DFT results

Calculations on the (100) surface plane of barium metatantalate (space group Pbam, #55) (6.1 Å thin film) with HSE06@PBE yield a calculated energy gap of 4.8 eV. When bulk BaTa2O6 (orthorhombic) is measured, the band gap is 4.1 eV.